Computed values

compound & symmetry & system & theory & remark & result & experiment \\
\hline
LaZnGaAl2 & Imm2 & - & r2SCAN & - & crystallographic density D$_x$ 5.389 g/cm³; average nearest-neighbor distance 2.682 Å; lattice constant a 4.320 Å; b-axis lattice constant 4.355 Å; c-axis lattice parameter 10.74 Å; average nearest-neighbor distance at the 5-coordinate Zn site 2.557 Å & - \\
Nb$_2$B & R3m & - & LDA & - & D(E) averaged from about 0.2 eV below to about 0.2 eV above E$_F$ 0.789 states/eV per atom & - \\
TiNb$_2$TaC$_4$ & Pmm2 & - & PET-OMat-S (machine-learned potential) & - & incompressibility 288 GPa & - \\
CoSnCl$_5$F & P1 & pressure: 1 GPa & r2SCAN & without LO-TO splitting & highest Γ-point phonon frequency 418 cm⁻¹ & - \\
Ga$_4$In$_2$N$_4$SbP & Cm & - & PET-OMat-S (machine-learned potential) & - & formation enthalpy -0.08 eV atom⁻¹ & - \\
CoZn & Pm-3m & - & LDA & - & formation enthalpy -0.03 eV atom⁻¹ & - \\
AlGeO$_3$ & P-31m & - & DSH+SOC & - & calculated energy band gap 6.70 eV & - \\
scheelite-type barium tungstate & - & - & HSE06 & - & lattice constant a 5.655 Å; c-axis lattice parameter 12.73 Å; crystallographic density D$_x$ 6.283 g/cm³; average nearest-neighbor distance 1.940 Å; d$_{min}$(W–first shell) 1.776 Å; d$_{max}$ from W to its first coordination shell 1.776 Å & a = 5.64, c = 12.7 Å (tetragonal), density = 6.4 g/cm³ (tetragonal) \\
Zn$_4$SeS$_2$Te & Cm & +3.6% uniaxial deformation along [100], cell otherwise fixed & PBEsol & without LO-TO splitting & highest Γ-point phonon frequency 278 cm⁻¹ & - \\
Cd$_2$TiO$_4$ & C2/m & - & PBEsol & - & formation enthalpy -1.88 eV atom⁻¹ & - \\
Ta4Nb3 & R-3m & - & PBEsol & - & lowest optical phonon frequency at Γ (imaginary shown as negative) 79.95 cm⁻¹; phonon-induced electrical resistivity parallel to the basal plane at 300 K 16.41 μΩ·cm; c-axis ρ$_e$-ph at 300 K 16.67 μΩ·cm; electron-phonon coupling constant λ 1.038; electronic mean free path ℓ at 300 K 3.069 nm & - \\
BaPbTe$_2$ & R-3m & - & optB88-vdW & - & volume per atom 39.5 Å³ per atom & - \\
Bi$_4$Se$_3$O$_4$ & Amm2 & -2.4% (010) biaxial strain & PBEsol & - & calculated energy band gap 0.27 eV & - \\
Cs$_2$K$_2$BeAs$_2$ & R-3m & - & SCAN & - & CBM effective mass 0.29 m_e & - \\
Ta2VPt & P4/mmm & - & PBEsol & - & incompressibility 235 GPa & - \\
Sc$_3$Ru$_2$Al & P4/mmm & - & PET-OMat-S (machine-learned potential) & - & incompressibility 108 GPa & - \\
Ba$_3$Mg$_3$Sb$_2$AsH$_3$ & R3 & - & TM & - & CBM effective mass 0.27 m_e & - \\
NaLi$_2$MoF$_6$ & R-3 & ε_[0001] = +3%, uniaxial & PBEsol+DMFT & - & largest lasting magnetic moment of any d shell in the paramagnetic regime 2.879 μ_B; max. instantaneous d moment 2.971 μ_B & - \\
Sr3PCl3 & Pm-3m & - & r2SCAN & - & volume per atom 31.3 Å³ per atom & - \\
ScTaO$_4$ (scandium tantalate) & I-4m2 & - & LDA & - & CBM effective mass 0.45 m_e & - \\
HfIrGe & P-6m2 & - & r2SCAN & doubtful & intraband plasma energy for polarisation parallel to the basal plane 4.405 eV & - \\
ZrTiSi$_4$ & Amm2 & - & r2SCAN & - & volume per atom 15.5 Å³ per atom & - \\
SnGe & Pmma & pressure: 2 GPa & LAK & - & D(E) averaged from about 0.2 eV below to about 0.2 eV above E$_F$ 0.035 states/eV per atom & - \\
SrCu$_2$GeS$_2$Se$_2$ & C2 & - & r2SCAN & - & average nearest-neighbor distance at the 5-coordinate Cu site 2.674 Å & - \\